DFT results

MnNiSi (manganese nickel silicide) (space group #194) | DFT-r2SCAN | D(E) averaged from about 0.2 eV below to about 0.2 eV above EF: 0.571 states/eV per atom | electron spin polarization in an energy window around EF: -53.31 % | maximum spin magnetic moment on a single atom: 3.560 Bohr magnetons
La4As2SbBi (space group #10), -2.4% axial strain in the [100] direction | DFT-r2SCAN | D(E) averaged from about 0.2 eV below to about 0.2 eV above EF: 0.089 states/eV per atom | E_strained − E_unstrained: 4.635 meV/atom | uniaxial stress σ (positive in tension): -1.815 GPa
In3Al4As6Sb (space group Imm2) | DFT-PBEsol | atomic volume: 26 Å³ per atom
SrCu2O2 (strontium copper oxide) (space group #141), +2% (100) biaxial strain | DFT-PBEsol (remark: doubtful: two programs disagree under PBEsol) | average electron effective mass: 0.52 m_e